First-principles data

(OF2)(SF6) [P21, No. 4] / r2SCAN+rVV10 / magnetic moment: 0.00 μ_B/atom
Tm3As2S3 [I4/mmm, No. 139] / r2SCAN / ρ: 7.50 g/cm^3 / formation energy ΔEcp relative to the most competing phases: 48 meV per atom / density of states at the Fermi energy: 0.15 per eV per atom
Y2O3 [R-3c, No. 167] / r2SCAN / ρ: 5.15 g/cm^3 / formation energy ΔEcp relative to the most competing phases: 50 meV per atom / cohesive energy: 7.17 eV/atom [measured: Y2O3 (cubic, Ia-3): cohesive energy = 7.27 eV per atom (atomization enthalpy at 298 K, thermochemical cycle); Y2O3 (cubic, Mn2O3 type, Ia-3): density = 5.01 g/cm³ (X-ray cell dimensions)]
Au7InGa3Rh3O14 [P63, No. 173] / Slack's formula on r2SCAN's elastic constants / lattice thermal conductivity estimated with the Slack equation at 300 K: 0.8 W m⁻¹ K⁻¹
Bi2FeGaO6 [Pc, No. 7] / r2SCAN+U / maximum on-site magnetic moment: 3.92 μ_B / energy gain of the FM state over the most stable alternative spin configuration: -85 meV per magnetic atom
HoCuO3 [Pbcm, No. 57] / r2SCAN+U / cell volume per atom: 11.9 Å³ per atom
Y2WO6 [P321, No. 150] / HSE06 / calculated smallest direct gap: 4.92 eV / ρ: 6.33 g/cm^3 / formation energy ΔEcp relative to the most competing phases: 17 meV per atom [measured: Y2WO6 (P21/m): density = 6630 kg/m³]
ordered In2Al2Sn0.5Si0.5Te4 [P-4, No. 81] / r2SCAN+rVV10 / formation energy from the elements: -0.38 eV/atom
LiCu2AlS4 [I-4, No. 82] / r2SCAN / formation energy from the elements: -0.78 eV/atom
LaSb [P-6m2, No. 187] / Boltzmann transport in two models of scattering (r2SCAN's bands fitted to HSE06's, with spin-orbit coupling) / two-signed Seebeck coefficient S (T = 600 K): 0.0 μV K⁻¹
ordered Ge1.5Si0.5Te3 [R-3, No. 148] / Boltzmann equation in r2SCAN+rVV10 / relative coherence contribution to the lattice thermal conductivity at 300 K (BTE, r2SCAN): 12.00 % / lattice thermal conductivity anisotropy ratio κ_max/κ_min at 300 K (BTE, r2SCAN): 1.90 / lowest principal lattice thermal conductivity at 300 K from the phonon Boltzmann equation with r2SCAN force constants: 0.54 W m⁻¹ K⁻¹ / average phonon broadening relative to mode frequency at 300 K from the BTE with the r2SCAN functional: 1.40 % / Tr(κL)/3 at 300 K from DFT (r2SCAN) and the Boltzmann transport equation: 0.86 W m⁻¹ K⁻¹
Pb3CdTe4 [Pm-3m, No. 221] / r2SCAN+rVV10 / bulk modulus: 46 GPa
NF3 [Pa-3, No. 205] / r2SCAN+rVV10 / calculated smallest direct gap: 7.47 eV
TiSi39C40(001) [Pm, No. 6] / r2SCAN (remark: may be polar) / surface formation energy: 3.95 J m⁻²
Be2SiP2Se [I-4m2] / r2SCAN / ρ: 3.07 g/cm^3 / formation energy ΔEcp relative to the most competing phases: 10 meV per atom / cohesive energy: 4.20 eV/atom
KNaSi2O5 [P21/c], (010) surface / r2SCAN+rVV10 / surface formation energy: 0.62 J m⁻²